Computed values

Crystal	Space group	Case	measured	Method	Remark	Result
PdBiSe	P213	Sn substituting for Pd, 1 in 8	-	HSE06	-	energy of substitution 1.25 eV
PtPdNi2Si2Ge2	Pm	-	-	LAK	doubtful: it includes the strain energy of another functional's geometry	formation energy -0.30 eV per atom
Cu2MnGaSe4	I-42m	-	-	PBEsol	-	electronic density of states near the Fermi level (within about 0.4 eV) 0.338 states/eV per atom; spin polarization P close to the Fermi level 69.94 %; maximum site-projected spin moment 3.834 μ_B
SrAuAs	P-6m2	(11-20) surface, 8.8 Å film	-	MS-B86bl	-	electron affinity χ 3.15 eV
NaCl-type NpAs	-	Sb-for-As substitution, 1/16 substitution	-	LDA	-	electronic density of states near the Fermi level (within about 0.4 eV) 3.355 states/eV per atom; spin polarization P close to the Fermi level 89.68 %; net spin magnetic moment per cell 60.52 μ_B; maximum site-projected spin moment 3.377 μ_B
hexagonal scandium palladium silicide ScPdSi	P-6m2	-	-	r²SCAN	-	electronic density of states near the Fermi level (within about 0.2 eV) 0.366 states/eV per atom
BaPd3Ga4	P4/mmm	Zn substituting for Ga, 1 in 16	-	r2SCAN+SOC	-	electronic density of states near the Fermi level (within about 0.4 eV) 0.420 states/eV per atom
cubic lanthanum rhodium silicide LaRhSi	P213	Sn-for-Si substitution, 1/8 substitution	-	r2SCAN+SOC	doubtful: it includes the strain energy of another functional's geometry	energy of substitution 0.79 eV
tetragonal ScPt2Zn intermetallic	I4/mmm	neutral Sc antisite on the Pt site, 32 atoms per supercell	-	r²SCAN	-	average outward displacement of the defect's nearest neighbors 0.035 angstrom; displacement d_max of the most displaced host atom 0.115 angstrom
cubic Ti6Ir7Al16 intermetallic	Fm-3m	-	-	LAK	doubtful: it includes the strain energy of another functional's geometry	formation energy -0.88 eV per atom
cubic GdNi2 intermetallic	Fd-3m	Ca-for-Gd substitution, dopant: Ca, 25%	-	PBEsol	-	cell length a 7.073 angstrom; mean dopant-site bond length (CN = 16) 2.968 angstrom; change in average atomic volume -0.176 %
tetragonal scandium silver telluride ScAgTe2	P-421m	(001) surface, 18.2 Å thin film	-	LDA	-	IP 5.15 eV
tetragonal magnesium cadmium zinc telluride Mg2CdZnTe4	I-42m	neutral Cd vacancy, 32 atoms per supercell	-	r²SCAN	doubtful: the moment doesn't fit the electron count, so bands are partly filled on this k-mesh	net spin magnetic moment per cell 1.735 μ_B; maximum site-projected spin moment 0.258 μ_B
rhombohedral calcium thallium lead bromide CaTl2PbBr6	R3	-	-	PBEsol	-	formation energy -1.31 eV per atom
monoclinic Ca2Ge3O8	C2/m	(110) surface, 10.3 Å thin film	-	OFR2	-	calculated direct gap Eg,dir 3.236 eV
La2NiAu3Ge4	P-4m2	neutral Ge vacancy (site 1 of 3), 30-atom cell	-	PBEsol	-	electronic density of states near the Fermi level (within about 0.4 eV) 0.518 states/eV per atom
strontium mercury oxide SrHgO2	-	thin (11-20)-oriented layer, ≈12 Å thick, Hg → Cd substitution at the outermost Hg sites	-	PBEsol	-	average nearest-neighbor distance ⟨dNN⟩ 2.080 angstrom; z_max − z_min of the atomic positions 9.384 angstrom; distance from a substituent to the closest unsubstituted atom of the slab 1.949 angstrom
trigonal Pb2GeBr6	P-31m	nanosheet, 2 layers thick	-	r2SCAN+rVV10	-	directionally averaged hole effective mass (harmonic mean) 2.666 m₀
Pd2Ni2GeSi	P4mm	Fe substituting for Ni, 1 in 8	-	r2SCAN+rVV10	-	energy of substitution 1.32 eV
tetragonal manganese nickel phosphide MnNi5P	P4/mmm	Pt-for-Ni substitution (11-fold site), 1/20 substitution	-	PBEsol	-	energy of substitution 0.00 eV
AlB2-type ZrB2	P6/mmm	(10-11) surface, 12.9 Å film	ZrB2 (P6/mmm): work function = 3.6 eV (thermionic emission)	r2SCAN+SOC	-	work function Φ 4.10 eV
rhombohedral Tl2MnGeCl6	R-3	-	-	HISS	not the ground state	calculated band gap Eg 3.55 eV
tetragonal Sr8Ag intermetallic	I4/mmm	(001) surface, 6.6 Å thin film	-	r²SCAN	-	γ_surf 0.38 J m⁻²
cubic MgCu2In intermetallic	Fm-3m	(110) surface, 6.6 Å thin film	-	r²SCAN	-	γ_surf 0.99 J m⁻²
monoclinic Sc3HfAl8 intermetallic	Cm	neutral Sc vacancy (next to 12 Al, 1 Hf and 3 Sc), supercell size: 36 atoms, reference: pure elements	-	PET-OMAD-S (machine-learned potential)	-	ΔEf 2.65 eV
trigonal HfNiAuAl intermetallic	P-3m1	(10-10) surface, 3.7 Å thin film	-	WC	-	work function Φ 3.73 eV
cubic sodium indium germanide NaInGe	F-43m	Hg-for-Na substitution, 1/8 substitution	-	AM05	-	electronic density of states near the Fermi level (within about 0.4 eV) 0.192 states/eV per atom
monoclinic Ta2Nb7 intermetallic	C2/m	(010) surface, 9.3 Å thin film	-	PBEsol	doubtful	electronic density of states near the Fermi level (within about 0.2 eV) 1.378 states/eV per atom
monoclinic Nb4WAl intermetallic	C2/m	-	-	PET-OMat-S (machine-learned potential)	-	V/N 17.7 A^3/atom
rhombohedral Zr2Ni3Sn2 intermetallic	R3m	-	-	HISS	-	electronic density of states near the Fermi level (within about 0.2 eV) 0.235 states/eV per atom
tetragonal hafnium silicide Hf2Si	I4/mcm	Au-for-Si substitution, 1/8 substitution	-	r²SCAN	-	electronic density of states near the Fermi level (within about 0.4 eV) 0.570 states/eV per atom
tetragonal Y5RhAu4 intermetallic	P4/mmm	-	-	HISS	-	calculated band gap Eg 0.00 eV